Calculated properties

Sc2Fe3Co (No. 166), (10-17) slab | r2SCAN meta-GGA | workfunction: 3.4 eV
V2GaB2 (Cmmm), (010) surface | RPBE (remark: on (010), next to B, Ga and V) | DFT-RPBE N2 dissociation barrier starting from the gas-phase molecule: 0.77 eV | DFT-RPBE N2 dissociation barrier relative to the adsorbed molecule: 0.85 eV | RPBE energy of the N2 dissociation transition state relative to the gas-phase molecule and clean surface: 0.77 eV | dissociative chemisorption energy of N2 with fragments on neighbouring sites at the RPBE level: 0.04 eV
K8HO3 (No. 166) | r2SCAN+rVV10 | formation energy per atom: -0.9 eV per atom
MnPdAu (P1) | r2SCAN meta-GGA | density: 12.46 g/cm^3 | energy above the convex hull of competing phases: 51 meV per atom | cohesive energy (E_coh): 3.94 eV per atom | electronic density of states at the Fermi level N(EF): 0.32 per eV per atom
Ac5Sb4F3 (P-1) | r2SCAN+rVV10 | calculated direct band gap: 0.39 eV
AlSeF7 (P-1) | r2SCAN+rVV10 | volume per atom: 14 A^3/atom
HfRuIn (No. 107) | r2SCAN meta-GGA | formation energy per atom: -0.5 eV per atom
Gd7GaNbV7O32 (No. 8) | HSE06 hybrid DFT | calculated energy band gap: 3.9 eV
AlTa4N5 (No. 194) | a learned potential, on a structure that the potential relaxed and DFT didn't | MLIP-relaxed volume (no DFT relaxation): 10.15 A^3/atom | MLIP formation energy (MLIP-relaxed structure, no DFT relaxation): -1.305 eV per atom | machine-learned force field energy above the hull of competing phases (MLFF-optimised geometry, not optimised by DFT): 43 meV per atom
BaCaZn (No. 164) | r2SCAN meta-GGA | density: 3.27 g/cm^3 | cohesive energy (E_coh): 2.01 eV per atom | electronic density of states at the Fermi level N(EF): 0.94 per eV per atom
Hf3Nb4N8 (P63/mmc) | r2SCAN meta-GGA | shear modulus G: 196 GPa | E: 475 GPa
ordered AgInSe0.5S1.5 (No. 5) | r2SCAN+rVV10 | net magnetic moment μ: 0.0 Bohr magnetons per atom
HoErHfB6 (P6mm) | r2SCAN+rVV10 | volume per atom: 11 A^3/atom
FeCo2BeSi2 (No. 65) | r2SCAN meta-GGA | shear modulus G: 145 GPa | E: 363 GPa
Ti2HSe (No. 129) | r2SCAN+rVV10 | formation energy per atom: -0.8 eV per atom
ThTiN2 (No. 59), (102) slab | r2SCAN meta-GGA | workfunction: 2.9 eV
Zn3Ta4O13 (No. 2) | r2SCAN meta-GGA | bulk modulus: 178 GPa
Hf6Ta3Sn4C6 (No. 194), (0001) slab | r2SCAN meta-GGA | workfunction: 5.1 eV
Ti2Ru3O10 (No. 65), (100) slab, slab: large | the study of adsorption in BEEF-vdW (on RPBE's structures) | BEEF-vdW ensemble spread of the O* binding energy: 0.38 eV | BEEF-vdW ensemble spread in ΔE_ads(OOH): 0.35 eV | σ_BEEF-vdW(ΔE_ads(O) − ΔE_ads(OOH)): 0.30 eV
anti-ThCr2Si2-type Gd2BiO2 | r2SCAN+rVV10 | formation energy per atom: -2.9 eV per atom
Na2ThCl6 (No. 136) | HSE06 hybrid DFT | calculated energy band gap: 6.2 eV
NiSi3P4 (I-42m), interstitial He | r2SCAN meta-GGA | interstitial helium binding energy: -1.58 eV | volume occupied by a single inserted He atom: 5.1 Å³ | change in total magnetization of the cell upon insertion of one He atom: 0.00 μB
MgMo2Si2 (No. 127) | r2SCAN meta-GGA | net magnetic moment μ: 0.0 Bohr magnetons per atom
LaTa2Ru3 (No. 139) | r2SCAN meta-GGA | net magnetic moment μ: 0.0 Bohr magnetons per atom